First-principles data

## a shorted capacitor of polar (Pca21) Hf0.5Zr0.5O2 (111) between Ir(111) electrodes, 6 cation planes thick, ordered alloy, fcc Ir strained to fit the film, abrupt single-domain model, polarization counted from cubic fluorite, polarized from bottom to top, with one O vacancy in the outermost layer at the top interface, one per 45 Å², neutral cell, planes counted from the interface that the polarization points away from
r2SCAN+rVV10 results
remark: not checked against measurements
defect-induced band shift in cation layer 1 with respect to the Fermi level: -0.01 eV
defect-induced band shift in cation layer 2 with respect to the Fermi level: -0.02 eV
defect-induced band shift in cation layer 3 with respect to the Fermi level: -0.02 eV
defect-induced band shift in cation layer 4 with respect to the Fermi level: -0.02 eV
defect-induced band shift in cation layer 5 with respect to the Fermi level: -0.06 eV
defect-induced band shift in cation layer 6 with respect to the Fermi level: 0.09 eV